Formula	Space group	Functional	Density [g/cm³]	Mean distance to the nearest neighbour [Å]
ordered CrTa<sub>0.5</sub>Nb<sub>0.5</sub>C<sub>2</sub>	Cmmm	r2SCAN meta-GGA	8.512	2.165